Calculations on substitutional N on the O site (2-fold site) in MgMoO<sub>4</sub> (magnesium molybdate) [C2/c, monoclinic] (site fraction 1/24) with DSH yield a calculated gap between filled and empty levels of 3.270 eV, a net spin moment of the cell of 1 μB and a largest spin moment on one atom of 0.662 μB.
Calculations on substitutional Cr on the Nb site in Nb<sub>3</sub>Al<sub>2</sub>C [P4<sub>1</sub>32, cubic] (dopant: Cr, 8.33%) with HSE06 (remark: doubtful: the moment doesn't fit the electron count, so bands are partly filled on this k-mesh) yield a calculated gap between filled and empty levels of 0.000 eV, a net spin moment of the cell of 2 μB and a largest spin moment on one atom of 2.982 μB.
Calculations on ordered Ga<sub>0.5</sub>Al<sub>0.5</sub>O [R-3m, rhombohedral] with HSE06 yield a calculated gap between filled and empty levels of 0.075 eV.
Calculations on substitutional Pt on the Si site in chalcopyrite magnesium silicon arsenide [I-42d, tetragonal] (site fraction 1/16) with r2SCAN+D3(BJ) yield a calculated gap between filled and empty levels of 0.191 eV.
With r2SCAN, we obtain for a neutral Si-on-Pd antisite in HfPdSi [Pnma] (24-atom cell) a calculated gap between filled and empty levels of 0.000 eV.
Calculations on substitutional I on the Se site (next to 4 Hg) in ordered Hg<sub>0.375</sub>Zn<sub>0.625</sub>S<sub>0.625</sub>Se<sub>0.375</sub> [P3m1, trigonal] (site fraction 1/9) with PBEsol (remark: doubtful: the moment doesn't fit the electron count, so bands are partly filled on this k-mesh) yield a calculated gap between filled and empty levels of 0.000 eV.
Calculations on a neutral Ge vacancy (site 3 of 3) in ordered Sn<sub>0.1</sub>Ge<sub>0.3</sub>Si<sub>0.6</sub> [Imm2, orthorhombic] (calculated in a cell of 30 atoms) with HSE06 (remark: doubtful: a label or description may not fit the structure that was computed) yield a calculated gap between filled and empty levels of 0.000 eV.
With HSE06, we obtain for Sn<sub>2</sub>Ge<sub>7</sub>Si<sub>3</sub> [Cm, monoclinic] a calculated gap between filled and empty levels of 0.179 eV.
Calculations on substitutional Pb on the Sn site in Ag<sub>2</sub>HgSnSe<sub>4</sub> [Pmn2<sub>1</sub>, orthorhombic] (site fraction 1/4) with PBEsol yield a calculated gap between filled and empty levels of 0.000 eV.
Calculations on a neutral Cl vacancy (8-fold site) in α-Gd<sub>2</sub>NCl<sub>3</sub> (calculated in a cell of 24 atoms) with r2SCAN yield a calculated gap between filled and empty levels of 0.162 eV.
Calculations on substitutional Ge on the Sb site (site 4 of 4) in ordered In<sub>0.875</sub>Ga<sub>0.125</sub>Sb [P-4m2, tetragonal] (dopant: Ge, 12.5%) with PBEsol yield a calculated gap between filled and empty levels of 0.000 eV.
Calculations on Cd substituting for Cu in SrCu2O2 [I41/amd] (12.5% Cd) with r2SCAN yield a calculated gap between filled and empty levels of 0.000 eV.
Calculations on In<sub>2</sub>B<sub>2</sub>PAs<sub>3</sub> [Cm, monoclinic] with r2SCAN+rVV10 yield a calculated gap between filled and empty levels of 0.028 eV.
With r2SCAN, we obtain for Hg substituting for B (site 3 of 5) in GaB5P6 [P1] (1 in 10) a calculated gap between filled and empty levels of 0.000 eV.
With rVV10, we obtain for HfSnS<sub>4</sub> [C2/m, monoclinic] a calculated gap between filled and empty levels of 0.000 eV.
With r2SCAN+rVV10, we obtain for a neutral O vacancy (next to 4 Nb) in Nb6Mn3O11 [P-3m1] (40-atom cell) (remark: not the ground state; doubtful: the moment doesn't fit the electron count, so bands are partly filled on this k-mesh) a calculated gap between filled and empty levels of 0.000 eV.